- Si on Hf's site near the interface of amorphous HfO2 on amorphous InGaZn4O7, 2.5 Å into the amorphous HfO2 from interface 1, at a site bonded to 7 O: DFT-HSE06 (remark: one site in one model; shallow levels aren't counted; includes a wider rearrangement of the stack) lowest-formation-energy charge state with the Fermi level at the valence band edge of amorphous InGaZn<sub>4</sub>O<sub>7</sub> 2 e, most stable charge state when E<sub>F</sub> lies at the CBM of a-InGaZn<sub>4</sub>O<sub>7</sub> 0.00 e
- beta-Ga2O3 (space group C2/m), Ca on Ga's site next to a vacancy of O, charge 0, spin 1/2, on the O site with 3 Ga at a mean 1.91 Å and the Ga site with 6 O at a mean 2.00 Å, about C1 symmetry, nucleus: O with 3 Ga at 1.83 to 1.96 Å, 3.26 Å from the atom with the most spin: DFT-HSE06 (remark: this charge is never the stable one) ¹⁷O isotropic hyperfine coupling constant -12.5 MHz, ¹⁷O dipolar hyperfine coupling T (A∥ = a<sub>iso</sub> + 2T) -2.04 MHz, ¹⁷O quadrupole coupling constant 4.89 MHz, electric field gradient asymmetry parameter 0.42, ∫(ρ↑ − ρ↓) dV over the atom's Voronoi cell 0.024 electrons, site-projected net spin of s character (PAW sphere) 0.002 electrons
- diamond cubic elemental silicon (space group No. 227), Te substitutional complexed with a Sn substitutional, charge +1, spin 1/2, about C3v symmetry, nucleus: Si with 4 Si at 2.35 to 2.36 Å, 5.76 Å from the atom with the most spin, mean of 6 alike: r²SCAN on HSE06 geometries (remark: probably depends on the cell's size; the isotropic part lacks core polarization) Fermi-contact hyperfine coupling a for silicon-29 -19.0 MHz, axial component b of the ²⁹Si hyperfine tensor (A∥ = a + 2b) -0.39 MHz
- aluminium (space group No. 225), substitutional-interstitial Ru-N pair (Ru on the Al site), 108-site supercell, pair separation 4.29 Å, 1 common host neighbor, N coordinated by 4 Al: PBEsol on rescaled r²SCAN geometries (remark: not checked against measurements; may not be converged with the k-mesh) binding energy (positive for attraction) 0.030 eV